DFT results

LDA predicts that Co3Pt3Ni2(010) (Immm, No. 71) (film 9.3 angstroms in thickness) (remark: doubtful: it includes the strain energy of another functional's geometry) has a surface energy σ of 3.04 J/m².
r2SCAN gives substitutional Bi on the vanadium site (site 1 of 9) in V9Te8 (P1, No. 1) (1-in-18 replacement) (remark: doubtful) an electronic density of states near the Fermi level (within about 0.4 eV) of 0.402 states/eV per atom, a spin polarisation of the electronic states near the Fermi level of 64.20 %, a net spin magnetization integrated over the cell of 24 Bohr magnetons and a largest on-site spin moment of 2.518 Bohr magnetons.
HSE06 predicts that a (10-11) slab of ZrGe2O6 (slab thickness of about 12 Å, indexed in the ordered cell, O atoms nearest the surface replaced with Se) has an E_vac − E_VBM of 6.82 eV.
r2SCAN gives neutral F at an interstitial site in alpha-boric oxide (P3_121, No. 152) (45 atoms per supercell) a theoretical max. energy gap near EF of 5.550 eV and a theoretical energy of the lowest unoccupied state relative to the highest occupied state of 1.390 eV. As measured, undoped B2O3 (α, hexagonal, P3121) has a band gap of 9.0 eV.
r2SCAN gives substitutional Ba on the K site in potassium trivanadate (KV3O8) (P2_1/m, No. 11) (1-in-4 replacement) an a of 4.984 Å, a b lattice parameter of 8.380 Å, a cell length c of 7.614 Å, a mean distance between the dopant and its 6 nearest neighbours of 2.839 Å and a ΔV/V (per-atom volumes) of -1.627 %.
mBEEF gives a neutral Pt-on-Nb antisite (site 2 of 2) in a sheet of PtSnNb2S8 (36-atom cell) a work function φ of 6.04 eV.
HSE06 predicts that CaScBi2(10-10) (R-3m, No. 166) (film 12.2 angstroms in thickness) (remark: doubtful) has an electronic density of states near the Fermi level (within about 0.2 eV) of 0.203 states/eV per atom.
PBEsol predicts that neutral B at an interstitial site in Ba2Cu4SnSb3 (P-4m2, No. 115) (30 atoms per supercell) has an electronic density of states near the Fermi level (within about 0.4 eV) of 0.350 states/eV per atom.
r2SCAN gives substitutional Ni on the Cu site in YCu3Se3 (R-3, No. 148) (1-in-12 replacement) an a of 6.934 Å, a cell length c of 19.82 Å, a mean distance between the dopant and its 7 nearest neighbours of 2.621 Å and a ΔV/V (per-atom volumes) of -0.362 %.
PBEsol predicts that substitutional Pb on the Bi site in LaBiRu2O6 (R3, No. 146) (1-in-4 replacement) (remark: doubtful: the average over energy may be far from the value at the Fermi level itself, and can even change the other way) has an electronic density of states near the Fermi level (within about 0.4 eV) of 0.722 states/eV per atom.
r2SCAN gives La2GaAlSi4 (Amm2) an average volume per atom of 20.4 Å³/atom.
PBEsol gives TiMoC(110) (I4_1md, No. 109) (film 6.0 angstroms in thickness) a work function φ of 3.55 eV.
MS-PBEl gives TiRhP (P-62m, No. 189) an electronic density of states near the Fermi level (within about 0.2 eV) of 0.488 states/eV per atom.
rVV10 predicts that ZrVSe4 (P2/m, No. 10) has a formation energy per atom of -0.93 eV atom⁻¹.
LDA+SOC gives a two-dimensional (2D) nanosheet of V2Se (P4/nmm, No. 129) (2-layer slab) a theoretical VBM–CBM gap of 0.00 eV.
HSE06 predicts that a (10-10) film of YPt2Ga (about 11 Å thick (on the ordered crystal's own axes), with Pd for the outermost Pt) has an electronic density of states near the Fermi level (within about 0.2 eV) of 0.446 states/eV per atom.